Computed values

r²SCAN run on Ta2B (I4/mcm), (100) surface, ending in half a plane of B over Ta finished: tensile surface stress averaged over directions = 2.4 N/m